TaHfSi (P4/nmm) was studied in HSE06 (remark: doubtful: it includes the strain energy of another functional's geometry), where its formation energy equals -0.74 eV/atom.

Within PET-OMat-S+D3(BJ) (machine-learned potential), stibnite Sb2S3 is found to have a formation energy of -0.39 eV/atom. When Sb2S3 (Pnma) is measured, the formation enthalpy is -157.7 kJ/mol (298 K).

NbCu (P63/mmc) was studied in r²SCAN, where its formation energy equals 0.56 eV/atom.

Within PBEsol, cubic perovskite VRbF3 is found to have a formation energy of -2.60 eV/atom.

Bi2MgO6 (C2/m) was studied in r²SCAN, where its formation energy equals -1.20 eV/atom.

NiZnNbTa (P4mm) was studied in PBEsol, where its formation energy equals -0.12 eV/atom.

Within rSCAN, InAgLi2Cl6 (R3) (remark: doubtful: it includes the strain energy of another functional's geometry) is found to have a formation energy of -1.49 eV/atom.

Within HSE06, Ga2AgHf (P4/mmm) is found to have a formation energy of -0.32 eV/atom.

V3HfSi2C6 (P3m1) was studied in HSE06, where its formation energy equals 0.02 eV/atom.

Within r²SCAN, IrNiCuAl3 (P4mm) is found to have a formation energy of -0.66 eV/atom.

Within PBEsol, Al3W8C (P422) is found to have a formation energy of 0.29 eV/atom.

Ba4Te3O (Pm-3m) was studied in PBEsol, where its formation energy equals -1.67 eV/atom.

Within OFR2, CuRhTi4 (Cmmm) (remark: doubtful: it includes the strain energy of another functional's geometry) is found to have a formation energy of -0.36 eV/atom.

Within PBEsol, Ga6InP5As2 (R3m) is found to have a formation energy of -0.33 eV/atom.

TiPtCu2 (P4/mmm) was studied in HSE06, where its formation energy equals -0.29 eV/atom.

Zr2IClBr4 (Pm) was studied in OFR2 (remark: doubtful: it includes the strain energy of another functional's geometry), where its formation energy equals -1.65 eV/atom.

Sn2F3Br (Cmcm) was studied in LDA (remark: doubtful: it includes the strain energy of another functional's geometry), where its formation energy equals -2.08 eV/atom.

Within MS1, Al2InAsSb2 (P3m1) is found to have a formation energy of -0.23 eV/atom.

Within optPBE-vdW, ScGe2SbSe5 (Cm) is found to have a formation energy of -0.63 eV/atom.

CdAu2Ce (Fm-3m) was studied in PBEsol, where its formation energy equals -0.55 eV/atom.

InPt2Zn (Pmm2) was studied in PET-OMat-S (machine-learned potential), where its formation energy equals -0.42 eV/atom.

Ni2ZnSb (Fm-3m) was studied in HSE06, where its formation energy equals -0.22 eV/atom.

Within PET-OMat-S (machine-learned potential), Ga2PtBa (R-3m) is found to have a formation energy of -0.66 eV/atom.

Cd2InTlF4Cl2 (I4mm) was studied in r2SCAN+rVV10, where its formation energy equals -1.89 eV/atom.

Within r²SCAN, NbNS (P2_1/c) is found to have a formation energy of -0.92 eV/atom.

Within vdW-DF-cx, SnHg2GeAsP3 (P1) (remark: doubtful: it includes the strain energy of another functional's geometry) is found to have a formation energy of 0.06 eV/atom.

ZnNiTe (F-43m) was studied in PBEsol, where its formation energy equals -0.20 eV/atom.

Within LDA, Al3InSb3As (P3m1) (remark: doubtful: it includes the strain energy of another functional's geometry) is found to have a formation energy of -0.15 eV/atom.

W4Ti3 (R3m) was studied in MACE-MPA-0 (machine-learned potential), where its formation energy equals -0.04 eV/atom.

BaSiTe3 (C2/m) was studied in AM05 (remark: doubtful: it includes the strain energy of another functional's geometry), where its formation energy equals -0.70 eV/atom.

Ta2Mo2C3 (C2/m) was studied in PET-OMat-S (machine-learned potential), where its formation energy equals -0.41 eV/atom.

Within RPA@r2SCAN, Si3GeC4 (P-43m) is found to have a formation energy of -0.19 eV/atom.